Task: estimate the HISS result for a Si dangling bond (backed by three O) with added H near the interface of SiO2 on Si0.5Ge0.5(001) strained to Si (a-SiO$_{2}$ side of interface 2, d = 3.2 Å) (remark: one site in one model; shallow levels aren't counted; a lower structure may be missing).
Answer: stable charge across the gap of Si0.5Ge0.5 0.00 e

Q: What does r2SCAN give for P on Si's site near the interface of pseudomorphic Si0.5Ge0.5 on Si(001) (distance from interface 1 into the Si: 3.4 Å) (remark: one site in one model; shallow levels aren't counted)?
A: The stable charge across the gap of Si0.5Ge0.5 is 1 e.

Task: estimate the TASK result for the O interstitial near the interface between HfO$_{2}$/SiO$_{2}$ and Si$_{0.5}$Ge$_{0.5}$(001) strained to Si (0.1 Å into amorphous SiO$_{2}$ from interface 1, the upper Si$_{0.5}$Ge$_{0.5}$(001) face against SiO$_{2}$, bonded to 2 Si at charge 0 and to 2 Si at charge -2) (remark: one site in one model; shallow levels aren't counted; the defect moves or rebonds away from this site).
Answer: stable charge across the gap of Si0.5Ge0.5 0.00 e